First-principles data

r²SCAN+SOC predicts that Ti2Sn (space group P63/mmc, hexagonal) (remark: doubtful: the average over energy may be far from the value at the Fermi level itself, and can even change the other way) has a DOS within ~0.4 eV of EF of 0.784 states/eV per atom.
r²SCAN+rVV10 gives a neutral Sn-on-Ge antisite (site 5 of 7) in SnGe11 (space group Pmm2) (24-atom cell) a DOS within ~0.4 eV of EF of 0.030 states/eV per atom.
HSE06 predicts that Hf2Si (space group I4/mcm, tetragonal) has a DOS within ~0.4 eV of EF of 0.302 states/eV per atom.
r²SCAN-L gives Pd5HgSe (space group P4/mmm, tetragonal) a DOS within ~0.4 eV of EF of 0.390 states/eV per atom.
r²SCAN gives Cd substituting for Si in ThSi2-type YSi2 (space group I41/amd) (1 in 20) a DOS within ~0.4 eV of EF of 0.389 states/eV per atom.
HSE06 predicts that Cr substituting for Mo (15-fold site) in Mo3NiB3 (space group Cmcm) (1 in 18) has a DOS within ~0.4 eV of EF of 0.276 states/eV per atom.
LDA predicts that a neutral vacant Cu site (Va_Cu) in AgCuSnTe3 (space group P21/m, monoclinic) (24-site supercell) (remark: doubtful: the cells may differ in a second way, such as a distortion that only some of them made, so their differences needn't come from the stated change) has a DOS within ~0.4 eV of EF of 0.496 states/eV per atom.
PBEsol gives a Ni-on-Pd substitution (Ni_Pd) (site 2 of 2) in CoPd3 (space group I4/mmm, tetragonal) (1-in-24 replacement) a DOS within ~0.4 eV of EF of 1.285 states/eV per atom, a spin polarization P close to the Fermi level of -53.45 %, a total spin magnetic moment of the cell of 23.44 μB and a largest local magnetic moment (spin contribution) of 2.076 μB.
r²SCAN+SOC predicts that a Zn-on-Mg substitution (Zn_Mg) in Mg2WRh3 (space group P4/mmm, tetragonal) (1-in-8 replacement) has a DOS within ~0.4 eV of EF of 0.581 states/eV per atom.
PBEsol predicts that Ag3Sn (space group P63/mmc, hexagonal) has a DOS within ~0.4 eV of EF of 0.257 states/eV per atom.
r²SCAN+SOC gives S substituting for N (site 2 of 2) in Zr4AuN3 (space group P63/mmc) (1 in 18) a DOS within ~0.4 eV of EF of 0.396 states/eV per atom.
r²SCAN+SOC predicts that a neutral vacant Sc site (Va_Sc) in ScRhAu2 (space group P4/mmm, tetragonal) (32-site supercell) has a DOS within ~0.4 eV of EF of 0.364 states/eV per atom.
r²SCAN predicts that YNi4Sn6 (space group I-42m, tetragonal) has a DOS within ~0.4 eV of EF of 0.516 states/eV per atom.
WC gives a S-on-P substitution (S_P) in Zr4CuP (space group P4/mcc, tetragonal) (1-in-4 replacement) a DOS within ~0.4 eV of EF of 0.905 states/eV per atom.
PBEsol predicts that H substituting for O in Ti4Cu2O (space group Fd-3m) (1 in 4) has a DOS within ~0.4 eV of EF of 0.967 states/eV per atom, a spin polarization P close to the Fermi level of -4.35 %, a total spin magnetic moment of the cell of 4.154 μB and a largest local magnetic moment (spin contribution) of 0.231 μB.
PBEsol gives a neutral vacant N site (Va_N) (3-fold site) in SrHf3N4 (space group P63/mmc, hexagonal) (48-site supercell) a DOS within ~0.4 eV of EF of 0.264 states/eV per atom.